Calculated properties

- trigonal Ti2NbCN2 (P3m1, trigonal), neutral niobium vacancy, 24 atoms per supercell: DFT-PBEsol DOS within ~0.4 eV of EF 0.343 states/eV per atom
- cubic Li4Zn4As3P (P-43m, cubic): DFT-PBE heat of formation -0.53 eV/atom
- trigonal Al2NP (P3m1, trigonal), (11-20) face, 5.2 Å slab: DFT-HSE06 calculated minimum direct energy gap 2.470 eV
- cubic BaSrScTaO6 (F-43m, cubic): SevenNet-l3i5 (machine-learned potential) heat of formation -3.18 eV/atom
- CuPt-ordered In0.5Al0.5P (R3m, rhombohedral), indium-site magnesium, 1 in every 7 substituted: DFT-PBE substitution energy E_sub 0.16 eV
- cubic Si (Ia-3, cubic), (001) face, film thickness: 6.7 Å, termination: H: HSE03 CBM depth below vacuum 3.42 eV
- monoclinic In2GaAlO6 (Cm, monoclinic): DFT (LDA) calculated width of the largest electronic gap close to EF 1.446 eV, calculated gap between the highest occupied and lowest unoccupied levels 1.446 eV
- HfZrS2Te2 (Pm), As substituting for S (site 2 of 4), 25% As: r2SCAN+D3(BJ) DOS within ~0.4 eV of EF 0.254 states/eV per atom